DFT results

Y7Ru6Sn23 (P-3m1, No. 164) was studied in r2SCAN, where its ⟨V_Bader⟩(Y) equals 16.2 Å^3, its ⟨V_Bader⟩(Ru) equals 21.4 Å^3 and its ⟨V_Bader⟩(Sn) equals 25.9 Å^3.
Within r2SCAN, Mg4InGa (P4/mmm) is found to have a ⟨V_Bader⟩(Mg) of 9.0 Å^3, a ⟨V_Bader⟩(In) of 56.8 Å^3 and a ⟨V_Bader⟩(Ga) of 52.1 Å^3.
Within r2SCAN, GdIr4B4 (P4_2/n, No. 86) is found to have a ⟨V_Bader⟩(Gd) of 16.4 Å^3, a ⟨V_Bader⟩(Ir) of 17.6 Å^3 and a ⟨V_Bader⟩(B) of 7.1 Å^3.
Within r²SCAN+rVV10, Cs3Y3PuS8 (R-3m, No. 166) is found to have a ⟨V_Bader⟩(Cs) of 36.4 Å^3, a ⟨V_Bader⟩(Y) of 14.6 Å^3, a ⟨V_Bader⟩(Pu) of 18.8 Å^3 and a ⟨V_Bader⟩(S) of 33.2 Å^3.